[r²SCAN-D4//ωB97X-D3(BJ)] gas-phase dissociative electron attachment e⁻ + ZrCl3(hmds) → ZrCl2(hmds) + Cl⁻, hmds: bis(trimethylsilyl)amido (remark: not checked against measurements): thermochemical threshold at 0 K = 1.43 eV
[r²SCAN on r²SCAN+rVV10 geometries] free-standing (001) slab of polar orthorhombic (Pca21) ZrO2 with 6 cation layers, polar c axis, 1×2 supercell, 2 OH⁻ adsorbed on the positive surface and as many H⁺ on the negative, 2 Gd substituting for Zr and 1 O vacancy, all per 53 Å² cell, dopants in the central layers (remark: not checked against measurements; the doped film is only metastable; includes a rearrangement of a face; sensitive to the arrangement of H; its sign can depend on which middle layer the dopants took): doping-induced change in the vacuum level difference (positive polar surface minus negative polar surface) = -1.40 eV
[LAK on r²SCAN geometries] amorphous phase of In-Ga-Zn-O with 1:2:1 cation stoichiometry, Zn atom (bonded to 4 O; 3.10 Å from the defect) at an O vacancy holding two H (charge +2; as one H on metal and a hydroxyl; the missing O was bonded to 2 In, 1 Ga and 1 Zn; nearest metals Zn at 2.0 Å, In at 2.2 Å, In at 2.3 Å, Ga at 2.5 Å and In at 3.4 Å) (remark: such values missed their lab check; a learned potential made the glass): QCC C_Q for Zn-67 = 33.2 MHz
[rev-vdW-DF2 with HSE06 band edges] wurtzite cadmium(II) selenide (space group P63mc, hexagonal), I_Se defect, chemical potentials referenced to the elemental phases (remark: not converged with the cell's size; not checked against measurements): energy of defect formation with the Fermi level at the gap centre = 0.08 eV, stable charge state q at midgap E_F = 1 e
[B2GP-PLYP-D3(BJ)//ωB97X-D3(BJ)] gas-phase dissociative electron attachment e⁻ + MoO2(NH2)(iPr-amd) → MoO2(iPr-amd) + NH2⁻, iPr-amd: N,N'-diisopropylacetamidinato (remark: not checked against measurements): thermochemical threshold at 0 K = 2.29 eV
[PBEsol on rescaled r²SCAN geometries] VAl3 (space group I4/mmm), cleavage on the (101) plane, D022 structure, with a stepped cut in a cell of 4.89 × 7.21 Å at 74° (remark: not checked against measurements; may be of another magnetic state): relaxed work of separation W_sep for the lowest-energy structure found with r2SCAN (both surfaces combined) = 4.02 J m-2
[LAK on r²SCAN geometries] In-Ga-O in the amorphous phase (In:Ga at. ratio 3:1), O atom (bonded to 4 In at 2.07 to 2.35 Å), pristine, quenched model 7 (remark: such values missed their lab check; a learned potential made the glass): nuclear quadrupole coupling constant C_Q of ¹⁷O = 1.81 MHz
[RPBE on r²SCAN geometries] VN (space group P-6m2), dissolved Pd, rich limits set by the pure elements or spontaneous vacancies, ignoring other compounds (remark: not checked against measurements): equilibrium activation energy for diffusion by the interstitial mechanism, relative to its most stable site (V-rich limit) = 8.29 eV, equilibrium activation energy for diffusion by the interstitial mechanism, relative to its most stable site (N-rich limit) = 10.24 eV
[HSE06 (partly with r²SCAN force constants) + T-matrix and Boltzmann transport] wurtzite aluminium nitride (space group P63mc, hexagonal), Pd_Al defect, 1×10²⁰ cm⁻³ of defects in the -3 charge state, neglecting phonon-carrier scattering (remark: the same calculation in r2SCAN missed its lab check on dopants that give free carriers; the defect's scattering is probably a little low; from a small supercell, whose images affect the defect strongly; rough, as an atom is too loosely held to be harmonic): mean phonon scattering rate at 2 THz due solely to defect-induced IFC changes = 1.7 ns⁻¹, mean phonon scattering rate at 3 THz due solely to defect-induced IFC changes = 87 ns⁻¹, mean phonon scattering rate at 4 THz due solely to defect-induced IFC changes = 18 ns⁻¹, mean phonon scattering rate at 6 THz due solely to defect-induced IFC changes = 190 ns⁻¹, mean phonon scattering rate at 8 THz due solely to defect-induced IFC changes = 190 ns⁻¹, mean phonon scattering rate at 12 THz due solely to defect-induced IFC changes = 180 ns⁻¹
[PBEsol] polar o-HfO2 co-doped on the cation sublattice with Mg (6.25%) and Mo (6.25%), fully relaxed, one Hf28Mg2Mo2O64 SQS, uniform shift-across (SA) switching path through Pbcm, O passing through the cation planes (remark: the same calculation in r2SCAN+rVV10 missed its lab check; real films switch at far lower fields): intrinsic coercive field from max. dE/dP along the path, forward switching = 17.1 MV/cm, ideal coercive field from the steepest point of the switching energy profile, backward = 16.1 MV/cm
[HSE06-D3(BJ)//r²SCAN+rVV10] fluorinated anatase TiO2(101), with 10.3 F per nm², reaction Ti* + F* + H(Me2amd)(g) → Ti(Me2amd)* + HF(g) (Me2amd = N,N'-dimethylacetamidinate) at a top Ti atom (originally bonded to 4 O and 2 F), 1.16 nm² cell (remark: not checked against measurements): ΔE_uptake of the ligand = 0.22 eV
[r²SCAN] amorphous phase of In-Ga-Zn-O with 2:3:1 cation stoichiometry, In atom (bonded to 6 O; 3.65 Å from the defect) at an O vacancy holding one H (charge -1; as H on metal; the missing O was bonded to 1 In and 2 Ga; nearest metals Ga at 1.7 Å, In at 1.8 Å, Ga at 2.1 Å, Ga at 3.0 Å and Ga at 3.5 Å) (remark: not checked against measurements; a learned potential made the glass; the structure isn't a minimum in HSE06; metals trap two of the electrons, and in HSE06 such forms are almost never as stable as charge +1; includes a lasting rearrangement of the glass; without the cell's charged background, about 0.2 eV higher per unit of positive charge; with the core hole its sign may differ): initial-state indium 1s core-electron binding energy minus its mean value in the film without defects = 0.15 eV, initial-state In 1s core-level binding energy shift relative to the same atom in the defect-free structure = 0.40 eV
[harmonic transition-state theory on RPBE//rev-vdW-DF2] reaction Co(CH2CHCH2)(CO)3* + O* → Co(CH2CHCH2)(CO)2* + CO2* on the Co(0001) surface (remark: the saddle is only one stage's, and another may be higher; DFT didn't follow the whole path): lg(k_rev/s⁻¹) at 300 °C, site-normalised, unit coverages = -2.9
[r²SCAN] amorphous phase of In-Ga-Zn-O with 1:3:6 cation stoichiometry, Zn atom (bonded to 4 O; 3.26 Å from the defect) at interstitial H (charge +1; as a hydroxyl; nearest metals Zn at 2.2 Å, Zn at 2.4 Å, Ga at 2.4 Å, In at 2.7 Å and Zn at 2.8 Å) (remark: not checked against measurements; a learned potential made the glass; without the cell's charged background, about 0.2 eV higher per unit of positive charge; with the core hole its sign may differ): initial-state zinc 1s core-electron binding energy minus its mean value in the film without defects = -0.03 eV, initial-state Zn 1s core-level binding energy shift relative to the same atom in the defect-free structure = -0.01 eV
[RPBE//rev-vdW-DF2] bond-breaking step that turns adsorbed HfBr2 into adsorbed HfBr plus bromine adatom on Hf/N-terminated HfN(100) (remark: this method puts whole depositions too far uphill): reaction energy at infinite separation of the adsorbed species = 0.66 eV
[PBE0-D3(BJ)//ωB97X-D3(BJ)] gas-phase dissociative ionization e⁻ + AsH2(hmds) → AsH(hmds) + H⁺ + 2 e⁻, hmds: bis(trimethylsilyl)amido (remark: not checked against measurements): thermochemical threshold at 0 K = 16.38 eV
[CCSD(T)//ωB97X-D3(BJ)] bimolecular gas-phase exchange RuOF4 + SiH(CH3)3 → RuH(O)F3 + SiF(CH3)3 (remark: not checked against measurements; a species has a lower, rearranged form): enthalpy change from reactants to products at 298 K = -197.6 kJ mol⁻¹
[DD-PBE0 on HSE06 geometries] A-type lanthanum sesquioxide, Bi_La defect, charge +1, spin 1/2, about C3v symmetry, nucleus: La with 7 O at 2.38 to 2.75 Å, 5.32 Å from the atom with the most spin, mean of 3 alike (remark: this charge is never the stable one): local spin population from Voronoi analysis = 0.002 electrons
[r²SCAN] 3C-carborundum, v_C defect, total magnetic moment 1 μB for q = +1 and 0 μB for q = 0 (remark: such energies were too low in their lab check): vertical defect-to-conduction-band transition energy, initial charge 0 = 0.87 eV, E_em^vert (h⁺ capture, initial q = 0) = 0.85 eV
[r²SCAN+rVV10] amorphous InGaZnO4 slab bearing 6.9 OH per square nanometer of surface, band of the O-H stretch of weakly hydrogen-bonded OH bonded to Ga and In (one mode per cell) at the reacting site after the step O-H* + O-SiMe2(NMe2)* → (O)2SiMe2* + HNMe2 (earlier: SiMe2(NMe2)2 binds at O-H and loses NMe2 as HNMe2), 1.2 nm² supercell (remark: such values missed their lab check in r2SCAN+rVV10; one small patch, and a learned potential made the glass; the product may have lower forms): harmonic frequency = 3690 1/cm, harmonic wavenumber after deuteration (H → D) = 2686 1/cm
[r²SCAN] amorphous phase of In-Ga-Zn-O with 3:1:1 cation stoichiometry, In atom (bonded to 4 O and 1 H; to 5 O without the defect; 1.77 Å from the defect) at an O vacancy holding one H (charge -1; as H on metal; the missing O was bonded to 2 In and 2 Zn; nearest metals Zn at 1.7 Å, In at 1.9 Å, Zn at 2.2 Å, In at 2.4 Å and Zn at 3.3 Å) (remark: not checked against measurements; a learned potential made the glass; it may ionize in a larger cell; metals trap two of the electrons, and in HSE06 such forms are almost never as stable as charge +1; without the cell's charged background, about 0.2 eV higher per unit of positive charge; with the core hole its sign may differ): initial-state indium 1s core-electron binding energy minus its mean value in the film without defects = -0.19 eV, initial-state In 1s core-level binding energy shift relative to the same atom in the defect-free structure = -0.36 eV
[ωB97M-V//ωB97X-D3(BJ)] gas-phase dissociative ionization e⁻ + Se(NH2)(NEt2) → Se(NEt2) + NH2⁺ + 2 e⁻ (remark: not checked against measurements): thermochemical threshold at 0 K = 13.29 eV
[TASK on r²SCAN geometries] F-doped α-Ga2O3 (space group R-3c), 1.04% F on the O sublattice, 6.5×10²⁰ cm⁻³, periodically repeated neutral dopants, lattice constants fixed at the undoped r2SCAN values, no SOC (remark: not checked against measurements): E_F − E_C (undoped host with the same number of electrons in jellium) = 0.825 eV
[r²SCAN+rVV10] (0001)-oriented GaN with +3.0% in-plane lattice strain and an otherwise H-covered surface, reaction NH3(g) + CH3* → NH2* + CH4(g) (exchange with a surface group; the molecule's H atom bonds to the surface group's C atom, and the rest of the molecule stays on the surface) at a surface Ga atom, H-covered to 0.75 monolayer, next to an H-covered Ga, 1.11 nm² periodic surface cell (remark: not checked against measurements): pre-reaction adsorption energy, negative when bound = -1.92 eV, reaction energy from separated reactants to separated products = -0.60 eV, reaction energy to the adsorbed product state, referenced to the separated reactants, before desorption = -0.69 eV, E_des of the gaseous product = 0.09 eV
[ωB97M-V/SMD//B3LYP-D4] H3PO4-promoted aqueous-phase hydrolysis of the Si-O linkage in the Si(OH)F2-OSi(OH)3 cluster representing SiO2, 3 added explicit waters, c(etchant) = 1 mol/L, along the associative path (remark: this method missed its lab check): relative Gibbs energy of intermediate 3 (adduct, 25 °C, separated reactants = 0) = 38.1 kJ mol⁻¹
[CCSD(T) with a fixed core hole on r²SCAN+rVV10 geometries] gaseous nitrogen (N2), N atom (bonded to N; one of 2 alike), single molecule in vacuum: shift in N 1s core ionisation energy relative to nitrogen attached to 3 H in NH3 gas = 4.38 eV
[r²SCAN with half a core hole] amorphous In-Ga-Zn oxide (In:Ga:Zn = 1:4:1), O atom (neighbours Ga at 1.85 Å (which has 4 O), Ga at 1.95 Å (5 O), In at 2.10 Å (5 O); 2.66 Å from the defect) at an O vacancy (charge 0; the missing O was bonded to 3 In and 1 Ga; nearest metals Ga at 1.6 Å, In at 1.8 Å, In at 2.6 Å, In at 2.7 Å and Ga at 3.2 Å), 1 eV broadening, energy scale calibrated to ZnO's measured peak (remark: not checked against measurements; a learned potential made the glass): O K-edge XAS peak cross-section (1st of 3 peaks) = 1.08 Mb, X-ray absorption cross-section σ at the 2nd of 3 O K-edge peaks = 0.86 Mb, absolute height of the 3rd of 3 oxygen K-edge absorption peaks = 0.81 Mb
[ωB97M-V//r²SCAN+rVV10] Si2H6 on hydroxylated wurtzite ZnO(0001) (5.6 bridging OH/nm²), not dissociated, surface concentration 0.92E14 cm-2 (remark: not checked against measurements; the slab has an unscreened polarization field; at best metastable, as a reacted form is lower in r2SCAN+rVV10; a bond of the surface opens): E_ad (negative values indicate attraction to the surface) = -0.72 eV
[RPBE-D3(0) on r²SCAN+rVV10 geometries] one F atom on freestanding h-BN monolayer with a 4-atom nanopore (one N and its 3 nearest neighbours missing) (remark: barely checked against measurements; a lower site may be missing): energy released on binding the free atom at its most stable site = 3.18 eV, energy relative to ½ F2, at its deepest site = -2.20 eV, energy relative to an adatom on the pristine sheet, at its deepest site = -1.39 eV
[PBEsol] w-AlN with 6.25% Zr and 2.08% compensating vacancies on the cation sublattice, ε = +3% (biaxial), (0001) film, Al44Zr3N48 SQS supercell, collective wurtzite-to-wurtzite inversion via the layered-hexagonal geometry (remark: the same calculation in r2SCAN+rVV10 missed its lab check; real films switch at far lower fields): intrinsic coercive field from max. dE/dP along the path, forward switching = 13.9 MV/cm, ideal coercive field from the steepest point of the switching energy profile, backward = 14.0 MV/cm
[optB88-vdW//rev-vdW-DF2] Al(iPr-amd)(C2H5)2 adsorbed on Al/Cu-terminated η2-CuAl(001) (axes b < c < a), iPr-amd: N,N'-diisopropylacetamidinate (remark: the same calculation in rev-vdW-DF2 missed its lab check; some starts fell apart, so it may be short-lived): adsorption energy, with more negative values meaning stronger binding = -1.51 eV, ΔE_form (ref. Al(s), CH4(g), NH3(g), H2(g)) = 6.35 eV
[HSE06-D3(BJ)//r²SCAN+rVV10] SnF4 surface with (001) orientation, reaction Sn(OCH3)* + F* + CH3OH(g) → Sn(OCH3)2* + HF(g) at a top Sn atom (originally bonded to 6 F), surface unit cell of 1.65 nm² (remark: not checked against measurements): ΔE_uptake of the ligand = 0.20 eV